Simulation summary

Calculations on HfNb₂Be₉ (R-3m) with r2SCAN yield a permittivity at 633 nm (ε1) of -1.5 and a permittivity at 633 nm (ε2) of 19.

Calculations on CrB-type zirconium monosilicide with r2SCAN yield a permittivity at 633 nm (ε1) of 1.3 and a permittivity at 633 nm (ε2) of 17.

With r2SCAN, we obtain for Ag₂Au₉Sn (P4/mmm) a permittivity at 633 nm (ε1) of -12 and a permittivity at 633 nm (ε2) of 8.4.

With r2SCAN, we obtain for ScZrAl (P4/nmm) a permittivity at 633 nm (ε1) of -1.2 and a permittivity at 633 nm (ε2) of 20.